Compound	Symmetry	Functional	Result
ScAs5	P21/m, #11	the study of doping limits (r²SCAN, against HSE06's band edges)	n-type Fermi-level pinning position below the conduction band edge -0.84 eV
PrZnSbO	P4/nmm	the study of doping limits (r²SCAN+rVV10, against HSE06's band edges)	n-type Fermi-level pinning position below the conduction band edge 0.19 eV; E_F − E_V at the p-type doping limit -1.14 eV; lower of the n-type and p-type doping limits -1.14 eV
Cu2ZnSnTeSe3	Cm, #8	the study of doping limits (r²SCAN, against HSE06's band edges)	n-type Fermi-level pinning position below the conduction band edge 0.19 eV; E_F − E_V at the p-type doping limit -0.09 eV; max(n-type doping limit below CBM, p-type doping limit above VBM) 0.19 eV
Zn2SnGeN4	Pmn21	the study of doping limits (r²SCAN, against HSE06's band edges)	n-type Fermi-level pinning position below the conduction band edge -0.32 eV; E_F − E_V at the p-type doping limit 0.74 eV; lower of the n-type and p-type doping limits -0.32 eV
Cd4Se3S	Pmn21	the study of doping limits (r²SCAN, against HSE06's band edges)	n-type Fermi-level pinning position below the conduction band edge -0.955 eV
Ge4SeS3	P-1, #2	the study of doping limits (r²SCAN+rVV10, against HSE06's band edges)	n-type Fermi-level pinning position below the conduction band edge 0.69 eV; E_F − E_V at the p-type doping limit -0.29 eV
Cu2HgSnSe2S2	C2	the study of doping limits (r²SCAN+rVV10, against HSE06's band edges)	n-type Fermi-level pinning position below the conduction band edge 0.06 eV; E_F − E_V at the p-type doping limit -0.02 eV
In3AlP4	P-43m	the study of doping limits (r²SCAN+rVV10, against HSE06's band edges)	n-type Fermi-level pinning position below the conduction band edge -0.351 eV; E_F − E_V at the p-type doping limit -0.16 eV
double perovskite Ba2ZnMoO6	-	the study of doping limits (r²SCAN, against HSE06's band edges)	n-type Fermi-level pinning position below the conduction band edge -0.194 eV; E_F − E_V at the p-type doping limit 1.65 eV
Hg2GeSiP4	I-4, #82	the study of doping limits (r²SCAN, against HSE06's band edges)	n-type Fermi-level pinning position below the conduction band edge 0.13 eV; E_F − E_V at the p-type doping limit 0.18 eV
BaBi2O6	P-31m	the study of doping limits (r²SCAN, against HSE06's band edges)	n-type Fermi-level pinning position below the conduction band edge -1.13 eV; E_F − E_V at the p-type doping limit 1.31 eV
CuAl2AsSe2	I-4m2, #119	the study of doping limits (r²SCAN, against HSE06's band edges)	n-type Fermi-level pinning position below the conduction band edge 0.76 eV; E_F − E_V at the p-type doping limit 0.13 eV